PBEsol ΔSCF on r2SCAN+rVV10 geometries predicts that an O atom (in ClMoO2; bonded to Mo; accepting an H bond from O; one of 2 alike) of the adsorbed product of the step O-H* + MoO2Cl2 → O-MoO2Cl* + HCl on a-InGaZnO4 with OH coverage of 6.9 nm⁻² (surface coverage 0.86 nm⁻²) (remark: not checked against measurements; one small patch, and a learned potential made the glass; the surface is metastable, as it has a lower form; the product may have lower forms; less sure, as electrons probably drifted into a level that the hole pulls down) has a core-level O 1s binding-energy shift (relative to O bonded to Mo in gaseous MoO2Cl2) of -2.56 eV.